Computed values

Q: What does PBEsol on HSE06 geometries give for a Si dangling bond (backed by three Si, a centre of the Pb family) with N in place of the Si (charge 0; 1.1 Å into the Si from the interface; nearest its centre are N at 0.0 Å, Si at 1.8 Å and Si at 1.8 Å) in a stack of SiO2/Si(001) stack (structure 3) (remark: atoms' shifts narrowly missed their lab check; one small model of the interface)?
A: The defect-induced O 1s core-level binding energy shift (initial-state approximation, mean of 2 atoms at 4.1 Å from the defect centre) is -0.06 eV and the initial-state Si 2p binding energy shift due to the defect, for a single atom 4.2 Å from the defect centre is -0.06 eV.

Q: What does PBEsol on HSE06 geometries give for an O vacancy (charge 0; 1.5 Å into the monoclinic HfO2 from the interface; nearest its centre are Hf at 2.0 Å, Hf at 2.1 Å and Hf at 2.3 Å) in a stack of monoclinic HfO2(001) film on an amorphous SiO2 substrate (remark: atoms' shifts narrowly missed their lab check; one small model of the interface)?
A: The defect-induced O 1s core-level binding energy shift (initial-state approximation, mean of 3 atoms at 3.0 Å from the defect centre) is 0.04 eV, the initial-state O 1s binding energy shift due to the defect, for a single atom 3.1 Å from the defect centre is 0.01 eV, the initial-state O 1s binding energy shift due to the defect, for a single atom 3.2 Å from the defect centre is 0.03 eV, the initial-state O 1s binding energy shift due to the defect, for a single atom 3.3 Å from the defect centre is -0.03 eV, the defect-induced O 1s core-level binding energy shift (initial-state approximation, mean of 2 atoms at 3.5 Å from the defect centre) is 0.03 eV and the initial-state Hf 4f binding energy shift due to the defect, for a single atom 3.5 Å from the defect centre is 0.01 eV.

Task: estimate the PBEsol on HSE06 geometries result for interstitial H (charge +1; 0.5 Å into the amorphous SiO2 from the interface; nearest its centre are H at 0.0 Å, O at 1.0 Å and O at 1.5 Å) in a stack of SiO2 layer on the 4H-SiC(1-100) surface (remark: atoms' shifts narrowly missed their lab check; one small model of the interface).
Answer: initial-state O 1s binding energy shift due to the defect, for a single atom 2.8 Å from the defect centre 0.82 eV, initial-state O 1s binding energy shift due to the defect, for a single atom 2.9 Å from the defect centre 0.69 eV, initial-state Si 2p binding energy shift due to the defect, for a single atom 3.0 Å from the defect centre 0.68 eV, initial-state O 1s binding energy shift due to the defect, for a single atom 3.0 Å from the defect centre 0.52 eV, initial-state C 1s binding energy shift due to the defect, for a single atom 3.0 Å from the defect centre 0.57 eV and initial-state Si 2p binding energy shift due to the defect, for a single atom 3.1 Å from the defect centre 0.62 eV